Calculated properties

compound & system & method & remark & (0/2-) defect level below the bottom of the conduction band [eV] & (0/2-) defect level above the top of the valence band [eV] \\
\hline
O_i in amorphous InGaZnO4 with a low mass density of 4.75 g/cm³ & at a site where it rests at charge 0 as a peroxide ion, with O bonded to Ga at 1.90 Å, In at 2.28 Å, and O bonded to Zn at 2.15 Å, In at 2.25 Å, In at 2.26 Å & DD-PBE0 & a learned potential made the glass; not checked against measurements, and a related check on crystals missed; one site in one model; includes a lasting rearrangement of the glass & 1.71 & 2.43 \\